| Formula | Space group | Case | Theory | E(ε) − E(0) [meV per atom] | Direction-averaged in-plane stress σip (positive for tension) [GPa] |
|---|---|---|---|---|---|
| WMo2Cr | F-43m | -0.75% biaxial strain in the (001) plane | MACE-MPA-0 (machine-learned potential) | 3.127 | -4.557 |